{"formula": "Si(001)-(2×1) with spectator H adatoms and a single Ge atom in the closest equivalent top-layer site without a direct bond to the reaction site", "case": "reaction SiHCl3(g) → SiHCl2* + Cl* (dissociative adsorption) at the two atoms of one dimer (bare Si and bare Si), 2.36 nm² cell", "xc": "rev-vdW-DF2//r2SCAN+rVV10", "remark": "r2SCAN+rVV10 missed its lab check on barriers", "activation barrier from the adsorbed state [eV]": 0.19, "transition-state energy relative to the separated reactants [eV]": -0.18, "reverse barrier height Eb,rev [eV]": 2.08, "energetic span of the reaction path (largest rise from any state to a later one) [eV]": 0.19}
{"formula": "adsorbate-free GaN(10-10)", "case": "reaction Al(CH3)3(g) → Al(CH3)2* + CH3* (dissociative adsorption; Al(CH3)2 goes to the N atom and CH3 to the Ga atom) at two top atoms that surface each other across a trough (bare Ga and bare N), 1.32 nm² cell", "xc": "r2SCAN+rVV10", "remark": "this method missed its lab check on barriers", "activation barrier from the adsorbed state [eV]": 0.08, "transition-state energy relative to the separated reactants [eV]": -2.05, "reverse barrier height Eb,rev [eV]": 0.40}
{"formula": "clean (0001) facet of Ru", "case": "reaction AcOH → C2H3O2* + H* (by C-H scission; AcOH = acetic acid), 1.01 nm² cell", "xc": "RPBE//r2SCAN+rVV10", "remark": "r2SCAN+rVV10 missed its lab check on barriers", "Ea from the adsorbed state [eV]": 1.09, "transition-state energy relative to the separated reactants [eV]": 0.88}
{"formula": "H-covered Si(001)-2×1, strained by −3.0% in its plane", "case": "reaction H* + H* → H2(g) (recombinative desorption) with one atom from each of two neighbouring top atoms that aren't dimerised (SiH-H and SiH-H), 2.22 nm² cell", "xc": "r2SCAN+rVV10", "remark": "this method missed its lab check on barriers; a lower path may exist", "activation energy Ea [eV]": 2.67, "reverse barrier from the adsorbed products [eV]": 2.57}
{"formula": "clean (110) facet of Mo", "case": "reaction pyrrole → C4H4N* + H* (by C-H scission), 1.12 nm² cell", "xc": "optB88-vdW//r2SCAN+rVV10", "remark": "r2SCAN+rVV10 missed its lab check on barriers", "Ea from the adsorbed state [eV]": 0.89, "transition-state energy relative to the separated reactants [eV]": -1.23}
{"formula": "α-cristobalite SiO2(101) with 4.9 single Si-OH groups per nm²", "case": "reaction O-SiH3* + H2O → O-SiH2(OH)* + H2 (co-reactant's ligand exchange; following O-H* + SiH3(NiPr2) → O-SiH3* + HNiPr2; the grafted Si is bonded to one O of the surface), 1.63 nm² cell", "xc": "rev-vdW-DF2//r2SCAN+rVV10", "remark": "r2SCAN+rVV10 missed its lab check on barriers", "activation barrier from the adsorbed state [eV]": 1.24, "transition-state energy relative to the separated reactants [eV]": 0.57, "reverse barrier from the adsorbed products [eV]": 1.93}
{"formula": "a-Al2O3 with a surface OH coverage of 7.2 per nm²", "case": "reaction Ta(NMe2)5 → Ta(NMe2)4* + NMe2* (Ta(NMe2)5 = pentakis(dimethylamido)tantalum), 1.11 nm² cell", "xc": "HSE06-D3(BJ)//r2SCAN+rVV10", "remark": "r2SCAN+rVV10 missed its lab check on barriers; a higher saddle may lie on the way; a lower path may exist; crowded by its periodic images; includes a rearrangement of the surface; one patch of a glass that a learned potential made; other bonds change too; the slab has a lower form", "Ea from the adsorbed state [eV]": 3.08}
{"formula": "hydroxylated hexagonal La2O3(0001) at a coverage of 10.0 OH per nm²", "case": "reaction O-HfCl3* + H2O → O-HfCl2(OH)* + HCl (co-reactant's ligand exchange; following O-H* + HfCl4 → O-HfCl3* + HCl; the grafted Hf is bonded to one O and two OH of the surface), 1.20 nm² cell", "xc": "ωB97M-V//r2SCAN+rVV10", "remark": "r2SCAN+rVV10 missed its lab check on barriers; a higher saddle may lie on the way; a lower path may exist; the barrier may be largely the molecule's release from another site", "activation barrier from the adsorbed state [eV]": 1.81, "transition-state energy relative to the separated reactants [eV]": 0.92, "backward barrier from an intermediate [eV]": 1.42}
{"formula": "otherwise H-terminated 4H-SiC(000-1) with bilayer steps", "case": "reaction SiH2Cl* + H* → SiH2* + HCl(g) (elimination from an adsorbed fragment; the group's Cl leaves with the other site's H, and its Si atom bonds to that site) at an atom of a step's edge and the lower terrace's nearest (Si-SiH2Cl and C-H), 2.62 nm² cell", "xc": "RPBE//r2SCAN+rVV10", "remark": "not checked against measurements", "activation energy Ea [eV]": 3.24, "reverse barrier from the adsorbed products [eV]": 1.77}
{"formula": "carbon-doped oxide (SiCOH) with two CH3 for every three Si (amorphous Si27C18O45H54 model)", "case": "reaction Si-CH3 + H2O → Si-OH + CH4 of one molecule with one Si-CH3 bond, at the bond with the lowest transition state found", "xc": "PBE0-D3(BJ) on r2SCAN+rVV10 geometries", "remark": "barely checked against measurements; the glass is a bond-switching model; probably about 0.2 eV too low, to judge by coupled cluster on molecules", "transition-state energy above the molecule's lowest state beside the bond [eV]": 2.03}
{"formula": "clean (111) facet of Cu", "case": "reaction C5H7O2* + NH3 → Hacac + NH2* at a full inhibitor layer of acetylacetone (enol) (bound by Hacac → C5H7O2* + ½ H2; 2.7 per nm²), 1.48 nm² cell", "xc": "rev-vdW-DF2//r2SCAN+rVV10", "remark": "r2SCAN+rVV10 missed its lab check on layers' densities and losses; includes a rearrangement of the surface; other bonds change too", "Ea from the adsorbed state [eV]": 0.83}
{"formula": "a-Ta2O5 with a surface OH coverage of 4.7 per nm²", "case": "reaction BuPO3H2 → O2P(OH)Bu* + H* (by O-H scission; BuPO3H2 = butylphosphonic acid), 1.27 nm² cell", "xc": "r2SCAN+rVV10", "remark": "this method missed its lab check on barriers; one patch of a glass that a learned potential made; the slab has a lower form", "Ea from the adsorbed state [eV]": 0.28, "transition-state energy relative to the separated reactants [eV]": -2.00}
{"formula": "clean (110) facet of W", "case": "reaction Ta(NMe2)5 → Ta(NMe2)4* + NMe2* (Ta(NMe2)5 = pentakis(dimethylamido)tantalum) at a full inhibitor layer of (dimethylamino)trimethylsilane (bound by SiMe3(NMe2) → SiC5H14N* + ½ H2; 2.0 per nm²), less one molecule per cell,, 1.48 nm² cell", "xc": "rev-vdW-DF2//r2SCAN+rVV10", "remark": "not checked against measurements; its electronic state is in doubt; the top may be a constrained point on the way into the layer", "Ea from the adsorbed state [eV]": 1.05}
{"formula": "clean (100)-oriented TiN surface", "case": "reaction CHO2* → CHO* + O* at a full inhibitor layer of HCOOH (bound by HCOOH → CHO2* + ½ H2; 5.6 per nm²), 1.78 nm² cell", "xc": "r2SCAN+rVV10", "remark": "this method missed its lab check on layers' densities and losses", "reaction barrier [eV]": 2.41}
{"formula": "a-TiO2 with a surface OH coverage of 4.1 per nm²", "case": "reaction O-H* + MoOCl4 → O-MoOCl3* + HCl, 1.46 nm² cell", "xc": "rev-vdW-DF2//r2SCAN+rVV10", "remark": "r2SCAN+rVV10 missed its lab check on barriers; a lower path may exist; one patch of a glass that a learned potential made", "Ea from the adsorbed state [eV]": 0.53, "transition-state energy relative to the separated reactants [eV]": -0.45}
{"formula": "clean (111) facet of Rh", "case": "reaction HfCl4 → HfCl3* + Cl*, 0.99 nm² cell", "xc": "r2SCAN+rVV10", "remark": "this method missed its lab check on barriers; r2SCAN+rVV10's magnetism here may be an artefact", "Ea from the adsorbed state [eV]": 0.21, "transition-state energy relative to the separated reactants [eV]": -2.47}